First-principles data

CaF2-type CrO₂ by r²SCAN => largest spin moment on one atom 2.129 μB